Simulation summary

According to HSE, a (110) slab of LaZnAl (C2/m) (7.9 Å film) (remark: doubtful: it includes the strain energy of another functional's geometry) has a surface energy of 1.43 J m-2.

According to AM05, the neutral zinc vacancy (V_Zn) in Cd2Zn2S3Se (Amm2) (32-atom cell, from the pure elements) (remark: doubtful: it includes the strain energy of another functional's geometry) has a defect formation enthalpy ΔHf of 3.72 eV.

According to GGA-PBEsol, bromine replacing chlorine (Br_Cl) (next to 1 V) in K2VCl3F (Immm) (1 in 15) (remark: not the ground state) has a substitution energy E_sub of 0.35 eV.

At the HSE level, Pb substituting for Ag (next to 4 Ag, 5 Co and 3 Cu) in Co2Ag2Cu3 (Cm) (1 in 10) shows an average DOS within approximately ±0.4 eV of the Fermi level of 0.251 states/eV per atom.

According to HSE, the (100) surface of Cd4MnS4Se (I-4) (4.6 Å film) has a surface energy of 0.62 J m-2.

At the r2SCAN+D3(BJ) level, bismuth replacing sulfur (Bi_S) in cinnabar (HgS) (1 in 12) shows a net magnetic moment of the simulation cell (spin only) of 0.999 Bohr magnetons and a largest local spin magnetic moment μ_spin of 0.322 Bohr magnetons.

At the HSE level, the (110) surface of CsTiSeS2 (P-1) (10.3 Å film) shows a VBM depth below vacuum of 4.44 eV.

According to HSE, Ba2AgO2F (R-3m) has a VRH shear modulus G of 13.51 GPa, an E_Hill of 37.06 GPa, a C11 of 75.04 GPa, a C12 of 47.63 GPa, a C13 of 34.65 GPa and a C33 of 58.35 GPa.

At the GGA-PBEsol level, Cs6Fe2O5 (Cm) shows a unit cell dimension a of 7.361 Å, a lattice constant b of 12.09 Å and a unit-cell parameter c of 7.229 Å.

According to GGA-PBEsol, O substituting for F in CsIF6 (R-3) (1 in 18) has a mean separation between the doped site and its nearest neighbour (NN) of 1.784 Å and a lattice volume change on a per-atom basis of -1.369 %.

At the GGA-PBEsol level, neutral germanium on the carbon site (Ge_C) in Ge5Si2C (Pm) (32-atom cell, from the pure elements) shows a defect formation enthalpy ΔHf of -2.36 eV.

According to r²SCAN, bismuth replacing tin (Bi_Sn) in La5Ir2Sn (Fmmm) (1 in 4) has a unit cell dimension a of 11.52 Å, a lattice constant b of 11.54 Å, a unit-cell parameter c of 14.15 Å, an average distance from the dopant site to its 10 nearest neighbors of 3.527 Å and a lattice volume change on a per-atom basis of 0.452 %.

At the r²SCAN level, neutral rhodium on the molybdenum site (Rh_Mo) in MgMoRh2 (P4/mmm) (32-atom cell) shows a mean radial displacement of the defect's first coordination shell (positive outward) of -0.012 Å and a largest host-atom relaxation distance of 0.018 Å.

At the r²SCAN level, Mn5Si (P4/mmm) (remark: doubtful: it relaxed to a cell whose proportions differ from the given one's by over 8%) shows a magnetic moment per atom of 2.89 μ_B/atom.

At the LDA level, the (010) surface of MnIr2Ni6 (P-1) (8.5 Å film) (remark: not the ground state) shows an average DOS within approximately ±0.2 eV of the Fermi level of 1.913 states/eV per atom, a spin polarization near the Fermi level of -2.37 % and a largest local spin magnetic moment μ_spin of 2.759 Bohr magnetons.

At the GGA-PBEsol level, HfTi3Cr3N7 (R3m) shows a unit cell dimension a of 3.006 Å and a unit-cell parameter c of 49.60 Å.

At the GGA-PBEsol level, a (110) slab of VW2Ge3Si3 (I4mm) (4.6 Å film) shows an average DOS within approximately ±0.2 eV of the Fermi level of 0.640 states/eV per atom.

According to GGA-PBEsol, a slab cut parallel to the (110) plane of Y5Te (about 13 Å thick) has a work function Φ of 3.02 eV.

According to r²SCAN, Tl2PdCuF6 (I4/mmm) has an average DOS within approximately ±0.4 eV of the Fermi level of 0.302 states/eV per atom.

At the LDA level, substitutional cadmium (Cd_Bi) in α-Bi (1 in 32) (remark: doubtful: it relaxed to a cell whose proportions differ from the given one's by over 8%) shows a substitution energy E_sub of 0.62 eV.

According to TM, a freestanding sheet of TiSe2 (P6_3/mmc) (2 layers) has an average DOS within approximately ±0.2 eV of the Fermi level of 0.346 states/eV per atom.

According to LDA, CsK2ScP2O8 (P-3m1) has a calculated widest gap in the density of states around EF of 4.019 eV and a calculated electronic gap between occupied and empty levels of 4.019 eV.

At the GGA-PBEsol level, the (100) surface of Co2NiCu (I-4m2) (3.5 Å film) shows a magnetic moment per atom of 0.99 μ_B/atom.

At the HSE level, Na3Sr3La3OF17 (P1) shows a unit cell dimension a of 7.290 Å, a lattice constant b of 7.347 Å and a unit-cell parameter c of 7.359 Å.